DFT results

We ran r2SCAN+rVV10 on a HfSe₂-supported ZrSSe layer (S-Zr-Se bottom to top) in AbC BcA registry (stacking listed bottom to top, anions in uppercase, layers strained to a common in-plane lattice constant) (remark: not checked against measurements) and found that its ΔE_stack vs. AbC AbC is 22.86 meV per unit cell, its vdW gap d_vdW (atomic plane to atomic plane) is 3.196 angstrom, its change in electrostatic potential from the bottom vacuum to the top vacuum is -116.7 mV, its frequency of the shearing vibration between rigid layers is 10.4 cm⁻¹, its layer-breathing mode (LBM) frequency for rigid layers is 29.5 cm⁻¹ and its electron transfer between the layers (positive when the upper layer gains electrons) is 1.28 ×10¹² cm⁻². We ran rev-vdW-DF2 on a parallel bilayer of CdI2 in AbC CaB stacking (bottom-up stacking notation, uppercase anions) (remark: not checked against measurements; sensitive to the choice of valence shells) and found that its ΔE_stack vs. AbC AbC is 76.96 meV per unit cell and its vdW gap d_vdW (atomic plane to atomic plane) is 4.145 angstrom. We ran r2SCAN+rVV10 on a bilayer of PtSSe (Se-Pt-S from the bottom) on PtS2 in AbC BcA stacking (sites lettered from the bottom, anions in capitals, strained to a common lattice) (remark: not checked against measurements) and found that its ΔE_stack vs. AbC AbC is 9.44 meV per unit cell, its vdW gap d_vdW (atomic plane to atomic plane) is 3.130 angstrom, its change in electrostatic potential from the bottom vacuum to the top vacuum is -592.3 mV, its frequency of the shearing vibration between rigid layers is 14.2 cm⁻¹, its layer-breathing mode (LBM) frequency for rigid layers is 28.4 cm⁻¹ and its electron transfer between the layers (positive when the upper layer gains electrons) is -4.13 ×10¹² cm⁻². When the bilayer with ZrSe₂ below and ZrSSe above, AbC CaB stacking, ZrSSe layered S-Zr-Se from the bottom (stacking listed bottom to top, anions in uppercase, layers strained to a common in-plane lattice constant) is calculated with rev-vdW-DF2 (remark: not checked against measurements; sensitive to the choice of valence shells), the ΔE_stack vs. AbC AbC is 82.32 meV per unit cell and the vdW gap d_vdW (atomic plane to atomic plane) is 3.511 angstrom. When a parallel bilayer of MgCl₂ on PtSe₂ midway between AbC AbC and AbC BcA stacking (stacking listed bottom to top, anions in uppercase, layers strained to a common in-plane lattice constant) is calculated with DFT (LDA) (remark: not checked against measurements), the ΔE_stack vs. AbC AbC is 9.61 meV per unit cell, the vdW gap d_vdW (atomic plane to atomic plane) is 3.163 angstrom and the change in electrostatic potential from the bottom vacuum to the top vacuum is 185.5 mV.